According to GGA-PBEsol, In2Al3N3P2 (space group R3m) (+3% uniaxial strain along [0001], other dimensions held) has a density of states within about 0.2 eV of the Fermi level of 0.147 states/eV per atom, an energy relative to the unstrained cell of 10.82 meV/atom and a uniaxial stress, positive in tension of 6.914 GPa.